Computed values

[harmonic transition-state theory on optB88-vdW//rev-vdW-DF2] the reaction Ru(cymene)(chd)* → Ru(cyclo[C(C(CH3)2)CHCHC(CH3)CHCH])(chd)* + H* on Ru(0001) precovered with 0.6 cymene per nm², 1.59 nm² cell, chd: 1,3-cyclohexadiene, cymene: p-cymene (remark: the same calculation in rev-vdW-DF2 missed its lab check on clean surfaces' barriers; may be too fast, as any rise to the separated fragments isn't counted): log10 of the forward rate constant in s⁻¹ (200 °C) = 10.4, log10 of the forward rate constant in s⁻¹ (300 °C) = 10.9, log10 of the forward rate constant in s⁻¹ (400 °C) = 11.2
[PBEsol on rescaled r2SCAN geometries] tetragonal TaP (space group I4₁md, no. 109), freestanding (100) thin film (t = 0.66 nm), 4-atomic-layer-thick film (remark: not checked against measurements): excess energy over the bulk crystal (0 K) = 0.874 eV/atom, excess energy per nominal surface area (0 K) = 2.99 J/m²
[r2SCAN+rVV10//rev-vdW-DF2] surface decomposition of SiBr₂Cl* to SiBrCl* + Br* on the Si termination of TaSi₂(101̄2) (remark: not checked against measurements): reaction energy (each species adsorbed separately) = -0.44 eV
[a collision-limit estimate on r2SCAN-D4//PBE0-D3(BJ)] gas-phase reaction TeMeI → TeMe + I (remark: not checked against measurements; spin-orbit coupling is treated only roughly): log10 of an upper bound on the high-pressure rate constant in s⁻¹ (200 °C) = -2.5, log10 of an upper bound on the high-pressure rate constant in s⁻¹ (300 °C) = 0.6, log10 of an upper bound on the high-pressure rate constant in s⁻¹ (400 °C) = 2.8
[ωB97M-V//ωB97X-D3(BJ)] gas-phase dissociative ionization e⁻ + NbMe2 → NbMe + CH3⁺ + 2 e⁻ (remark: not checked against measurements): thermochemical threshold energy at 0 K = 12.55 eV
[a collision-limit estimate on r2SCAN-D4//PBE0-D3(BJ)] the gas-phase reaction SiCl3(NEtMe) → SiCl3 + NEtMe (remark: not checked against measurements): log10 of an upper bound on the high-pressure rate constant in s⁻¹ (200 °C) = -20.6, log10 of an upper bound on the high-pressure rate constant in s⁻¹ (300 °C) = -13.6, log10 of an upper bound on the high-pressure rate constant in s⁻¹ (400 °C) = -8.6
[r2SCAN+rVV10] amorphous HfO₂ with 6.7 OH/nm², reaction [C4H10O3P]H* + HfCp(NMe2)3 → [C4H10O3P]Hf(C5H5)(NMe2)2* + HNMe2 (HfCp(NMe2)3 = (cyclopentadienyl)tris(dimethylamido)hafnium) at a full inhibitor layer of butylphosphonic acid (bound by BuPO3H2 + OH* → PC4H10O3* + H2O; 3.3 per nm²), 1.19 nm² supercell (remark: not checked against measurements; one patch of a glass that a learned potential made; the top may be a constrained point on the way into the layer): transition-state energy (relative to the separated reactants) = -0.68 eV
[r2SCAN on HSE06 geometries] diamond cubic Si (space group Fd-3m), Sb on Si's site next to Zn on Si's site, charge 0, spin 1/2, about Cs symmetry, nucleus: Si with 4 Si at 2.36 to 2.37 Å, 2.36 Å from the atom with the most spin, mean of 2 alike (remark: probably depends on the cell's size): net spin on the atom (in its Voronoi cell) = 0.031 electrons